| formula | symmetry | theory | spontaneous polarization [μC cm⁻²] |
|---|---|---|---|
| Gd3ScO6 | Cmc21 | r2SCAN+rVV10, at 0 K, by one route | 24.7 |
| BaFeF4 | Cmc21 | r2SCAN+rVV10, at 0 K, by one route | 10.4 |
| MgZn4Se5 | Cmc21 | r2SCAN, at 0 K, by one route | 55.9 |
| KNa2GdBr6 | R3 | r2SCAN+rVV10, at 0 K, by one route | 2.8 |
| Cu2CdSiS4 | Pmn21 | r2SCAN, at 0 K, by one route | 66.0 |